DFT results

At the HSE06 on r2SCAN geometries level, Ti-doped rutile GeO₂ (P42/mnm) with 6.25% of the Ge sites substituted (2.2×10²¹ cm⁻³) (neutral dopants in a periodic supercell, undoped r2SCAN lattice parameters, without SOC) (remark: not checked against measurements) shows a lowest Ti d-level centroid in the CB, E − E_VBM of 4.12 eV, an onset of the lowest Ti d-derived states in the conduction band above the valence band maximum of 4.11 eV, an E_top of the lowest Ti d level in the CB above Ev of 4.14 eV, an electron filling of the lowest Ti d-derived level in the conduction band of 0.0 % and a PDOS weight on Ti of the lowest Ti-d conduction-band level of 84 %.